The (11-20) facet of GaAlAsBi (space group R3m, rhombohedral) (8.4 Å thick layer) was studied in PET-OMat-S (machine-learned potential), where its surface energy equals 0.3 J m⁻².

The (010) facet of calcium orthostannate (space group Pbam, orthorhombic) (9.7 Å thick layer) was studied in DFT (PBEsol), where its calculated minimum direct energy gap equals 2.764 eV. Experimentally, bulk Ca2SnO4 (Pbam) has a band gap of 5.05 eV.